Simulation summary

B2 OsTi
functional: the RPA on formation and cohesion (on r2SCAN's orbitals)
remark: from hcp Ti
formation energy by the RPA: -0.715 eV per atom

Cr3Fe3Li4O16Sb2(110) slab (Cm, monoclinic)
functional: r2SCAN+U
surface energy: 1.0 J/m2

HgSnTe4Tl2 (I-42m, tetragonal)
functional: r2SCAN+rVV10
shear modulus: 15 GPa
Young's modulus: 37 GPa

CrRhTi2(331) slab (Fm-3m, cubic)
functional: r2SCAN meta-GGA
work function: 4.0 eV

TlMgPO4·6H2O (Pmn2_1, orthorhombic)
functional: HSE06 hybrid DFT
calculated band gap: 6.1 eV

Ho3Ni2Si3 (Cmcm, orthorhombic)
functional: r2SCAN meta-GGA
shear modulus: 74.1 GPa
Young's modulus: 182 GPa

CdSb2O6 (P-31m), (0001) surface
functional: r2SCAN meta-GGA
remark: may be polar
surface energy: 1.7 J/m2

C2GaV5 (Amm2, orthorhombic)
functional: r2SCAN meta-GGA
largest atomic moment: 1.40 μB
magnetisation: 0.00 T
size of the spin polarisation at Fermi level: 0.00 %
lead of parallel spins over the best other order: -66 meV per magnetic atom

Au4Sc3Zn2(110) slab (I4/mmm, tetragonal)
functional: r2SCAN meta-GGA
surface energy: 1.0 J/m2

BeGeAs2 (I-42d)
functional: r2SCAN meta-GGA
density: 4.85 g/cm³
energy above competing phases: -65 meV/atom
cohesive energy: 3.59 eV/atom

Al3Th2Ti(21-31) slab (R-3m, rhombohedral)
functional: r2SCAN meta-GGA
work function: 3.4 eV

Ta2SbO6F (Imma)
functional: r2SCAN meta-GGA
net magnetic moment: 0.0 μB/atom